First-principles data

## CH$_3$CH(CH$_3$)OH* dissociation to CH$_3$CH(CH$_3$)O* + H* on CH$_2$CHCH$_2$/Ir(111) with 2.9 CH$_2$CHCH$_2$ species/nm², in-plane cell area 1.03 nm²
rev-vdW-DF2 results
remark: this method missed its lab check on clean surfaces' barriers; any barrier to entering the layer is left out
transition-state energy referenced to the vapour-phase reactant: -0.05 eV

## the reaction Cu(Me-amd)* → Cu* + Me-amd* on Al-terminated θ-CuAl2(001) precovered with 6.2 C2H5 per nm², 1.46 nm² cell, Me-amd: N,N'-dimethylacetamidinate
r2SCAN+rVV10//rev-vdW-DF2 results
remark: the same calculation in rev-vdW-DF2 missed its lab check on clean surfaces' barriers; the layer has a lower arrangement that the search missed; the barrier may be far too high, as the path may not begin at the reactant's lowest pose; the saddle has no imaginary mode on a rigid slab; the surface itself rearranges
transition-state energy referenced to the vapour-phase reactant: -2.89 eV

## reaction (CH3)2NNH2* → CH3N(CH2)NH2* + H* on Mo(110) with 1.1 toluene per nm² preadsorbed, slab area 1.75 × 10⁻¹⁴ cm² per cell
r2SCAN+rVV10//rev-vdW-DF2 results
remark: the same calculation in rev-vdW-DF2 missed its lab check on clean surfaces' barriers; any barrier to entering the layer is left out
transition-state energy referenced to the vapour-phase reactant: -1.22 eV

## reaction RuCp2* → Ru(cyclo[CCHCHCHCH])(Cp)* + H* on Al-terminated RuAl(100) precovered with 22.3 Ru per nm², in-plane cell area 1.61 nm²
RPBE//rev-vdW-DF2 results
remark: the program warned about an electronic state; the search may have missed a lower arrangement of the layer
transition-state energy referenced to the vapour-phase reactant: -2.05 eV

## (CH3)2NNH2* → N(CH3)2* + NH2* on CO-precovered Ru(0001) (9.8 CO/nm²), slab area 1.02 × 10⁻¹⁴ cm² per cell
RPBE//rev-vdW-DF2 results
remark: the layer rearranges into a higher form than its reference, and a lower one may exist; any barrier to entering the layer is left out
transition-state energy referenced to the vapour-phase reactant: 2.01 eV

## reaction Ti(CH3)2Cp2* → Ti(CH3)2(Cp)* + (Cp)* on Si-terminated C54-TiSi2(111) precovered with 5.5 I per nm², in-plane cell area 1.82 nm²
RPBE//rev-vdW-DF2 results
remark: DFT didn't follow the whole path
transition-state energy referenced to the vapour-phase reactant: 2.50 eV

## Co(CH$_2$CHCH$_2$)(CO)$_3$_ads → Co(CO)$_3$_ads + CH$_2$CHCH$_2$_ads on the Co/Si-terminated (100) face of CoSi (areal density of preadsorbed Si = 14.1 nm⁻²), in-plane cell area 1.56 nm²
optB88-vdW//rev-vdW-DF2 results
remark: the same calculation in rev-vdW-DF2 missed its lab check on clean surfaces' barriers; the barrier may be far too high, as the path may not begin at the reactant's lowest pose; the surface itself rearranges; DFT didn't follow the whole path
transition-state energy referenced to the vapour-phase reactant: 0.06 eV

## reaction AlCpI2* → AlCpI* + I* on Al-terminated NiAl(100)
r2SCAN+rVV10//rev-vdW-DF2 results
remark: the same calculation in rev-vdW-DF2 missed its lab check
transition-state energy referenced to the vapour-phase reactant: -3.36 eV

## the reaction Rh(acac)3* → Rh(acac)2* + acac* on Rh(111) precovered with 23.5 B per nm², 1.57 nm² cell, acac: acetylacetonate
r2SCAN+rVV10//rev-vdW-DF2 results
remark: the same calculation in rev-vdW-DF2 missed its lab check on clean surfaces' barriers; the layer has a lower arrangement that the search missed; the surface itself rearranges; the energy of spin polarization is rev-vdW-DF2's; the search may have missed a lower arrangement of the layer; DFT didn't follow the whole path; the slab's lower magnetic state isn't used
transition-state energy referenced to the vapour-phase reactant: -0.59 eV

## bond scission in SiH$_3$CH$_3$* to give CH$_3$* and SiH$_3$* on Si-terminated NbSi$_2$(10$\bar{1}$2) with a pre-existing F adlayer of 16.3 atoms per nm², in-plane cell area 1.53 nm²
rev-vdW-DF2 results
remark: this method missed its lab check on clean surfaces' barriers; the layer has a lower arrangement that the search missed; the surface itself rearranges; the layer rearranges into a higher form than its reference, and a lower one may exist; may include a further rebuilding of the surface; a lower path, on which other bonds change too, may exist
transition-state energy referenced to the vapour-phase reactant: 4.29 eV

## Si$_3$H$_8$* → SiH$_3$SiHSiH$_3$* + H* on NiSi(111) (Ni/Si-terminated) with 1.9 nm⁻² of preadsorbed acetylacetonate, 1.54 nm² cell, acac: acetylacetonate
optB88-vdW//rev-vdW-DF2 results
remark: the same calculation in rev-vdW-DF2 missed its lab check on clean surfaces' barriers; any barrier to entering the layer is left out
transition-state energy referenced to the vapour-phase reactant: -0.62 eV

## SiH$_3$Cl* dissociation into SiH$_2$Cl* and H* on the Si-terminated (112) surface of tetragonal MoSi$_2$ with 8.1 preadsorbed Cl atoms per nm², in-plane cell area 1.24 nm²
RPBE//rev-vdW-DF2 results
remark: the layer has a lower arrangement that the search missed; the surface itself rearranges; the layer rearranges into a higher form than its reference, and a lower one may exist; may include a further rebuilding of the surface
transition-state energy referenced to the vapour-phase reactant: 2.62 eV
TS energy shift, covered minus clean surface, gas-referenced: 2.14 eV

## reaction CoCp(CO)2* → CoCp(CO)* + CO* on Si-terminated CoSi2(111) precovered with 8.1 H per nm², in-plane cell area 1.49 nm²
RPBE//rev-vdW-DF2 results
remark: the layer has a lower arrangement that the search missed
transition-state energy referenced to the vapour-phase reactant: 0.97 eV

## the reaction WO2Cl2* → WOCl2* + O* on Si-terminated tetragonal WSi2(112) precovered with 18.5 W per nm², 1.24 nm² cell
RPBE//rev-vdW-DF2 results
remark: the barrier may be too high, as the path starts above the reactants' lowest state; the surface itself rearranges; the layer is metastable; only an estimate, as no saddle converged; further bonds break past the saddle
transition-state energy referenced to the vapour-phase reactant: -5.00 eV

## reaction SiH3CH3* → SiH2CH3* + H* on Si-terminated PtSi(011) (axes b < a < c) precovered with 4.4 PF3 per nm², in-plane cell area 1.58 nm²
optB88-vdW//rev-vdW-DF2 results
remark: the same calculation in rev-vdW-DF2 missed its lab check on clean surfaces' barriers; the layer has a lower arrangement that the search missed; counts from the reactant's rearranged layer; the search may have missed a lower arrangement of the layer; any barrier to entering the layer is left out
transition-state energy referenced to the vapour-phase reactant: 0.23 eV

## AlCl3* → AlCl2* + Cl* on F-precovered, Al-terminated Al3Ta(110) (15.1 F/nm²), slab area 1.4 × 10⁻¹⁴ cm² per cell
RPBE//rev-vdW-DF2 results
remark: the surface itself rearranges; counts from the reactant's rearranged layer; the search may have missed a lower arrangement of the layer; may include a further rebuilding of the surface; any barrier to entering the layer is left out
transition-state energy referenced to the vapour-phase reactant: -0.40 eV

## the reaction Al(C2H5)3* → Al(C2H5)2* + C2H5* on Al-terminated Al3Ti(110) precovered with 2.9 CH3CH(CH3)O per nm², 1.4 nm² cell
optB88-vdW//rev-vdW-DF2 results
remark: the same calculation in rev-vdW-DF2 missed its lab check on clean surfaces' barriers; the layer rearranges into a lower form than its reference; any barrier to entering the layer is left out
transition-state energy referenced to the vapour-phase reactant: -0.89 eV